With DFT (r2SCAN), we obtain for Si3 V2 Zn1 (P1, no. 1) a net moment of 0.00 μB/atom.
With hybrid DFT (HSE06), we obtain for Ca1 S2 Zn1 (P3m1, no. 156) a calculated band gap of 2.86 eV.
Calculations on Be2 Te3 Zn1 (Cc, no. 9) with r2SCAN+rVV10 yield a volume of 24.2 Å³/atom.
Calculations on O4 Ra2 Ti1 (P21/c, no. 14) with hybrid DFT (HSE06) yield a calculated least direct gap of 5.42 eV, a density of 7.04 g/cm³ and an energy above competing phases of -66 meV/atom.